Mg3NiO4 in Pm-3m (-3% uniaxial strain along [110]) was studied in HSE06 hybrid DFT, where its highest Gamma-point phonon wavenumber of the calculated cell equals 605.5 cm-1, its maximum local spin moment equals 1.678 Bohr magnetons, its strain energy equals 8.725 meV/atom and its uniaxial stress (+ tensile, − compressive) equals -10.35 GPa.
Bi2TeSe2 in No. 12 was studied in rVV10, where its highest Gamma-point phonon wavenumber of the calculated cell equals 156.9 cm-1 and its mixing enthalpy with respect to R-3m Bi2Te3 and R-3m Bi2Se3 equals -6.038 meV/atom.
Within HSE06 hybrid DFT, ordered Al0.25In0.25Ga0.5P0.75As0.25 in No. 8 is found to have a highest Gamma-point phonon wavenumber of the calculated cell of 441.3 cm-1 and a mixing enthalpy with respect to Fmm2 In2Ga2P3As and Fmm2 Al2Ga2P3As of -1.477 meV/atom.
Within r2SCAN meta-GGA, Ca2VO3 in No. 71 ([010] axis strained by +1.6%, remaining dimensions unchanged) is found to have a highest Gamma-point phonon wavenumber of the calculated cell of 499.1 cm-1, a maximum local spin moment of 2.344 Bohr magnetons, a strain energy of 2.639 meV/atom and a uniaxial stress (+ tensile, − compressive) of 4.173 GPa.
ordered W0.5Mo0.5Te2 in No. 187 was studied in r2SCAN+rVV10, where its highest Gamma-point phonon wavenumber of the calculated cell equals 292.6 cm-1.
Within DFT (PBEsol), silver metavanadate in No. 148 is found to have a highest Gamma-point phonon wavenumber of the calculated cell of 768.0 cm-1.
Within r2SCAN meta-GGA, ordered KNaS0.5Se0.5 in No. 99 is found to have a highest Gamma-point phonon wavenumber of the calculated cell of 238.1 cm-1.
B2 ScAg in Pm-3m was studied in DFT (PBEsol), where its highest Gamma-point phonon wavenumber of the calculated cell equals 196.1 cm-1, its polycrystalline Poisson's ratio ν (Hill average) equals 0.336, its polycrystalline P-wave velocity equals 4.572 km s⁻¹, its vt (polycrystal) equals 2.273 km s⁻¹ and its elastic-constant Debye temperature TD equals 282.8 K.